Calculated properties

crystal & case & functional & remark & nuclear quadrupole coupling constant C_Q of ⁷¹Ga [MHz] \\
\hline
low-density non-crystalline InGaZnO4 (mass density 5.24 g/cm³) & Ga atom (bonded to 5 O; 3.87 Å from the defect) at an O vacancy holding one H (charge -1; as H on metal; the missing O was bonded to 2 In and 2 Zn; nearest metals In at 1.7 Å, Zn at 1.8 Å, In at 2.1 Å, Zn at 2.3 Å and Ga at 3.4 Å) & HSE06 on r2SCAN geometries & such values missed their lab check; a learned potential made the glass; it may ionize in a larger cell; metals trap two of the electrons, and in HSE06 such forms are almost never as stable as charge +1 & -18.6 \\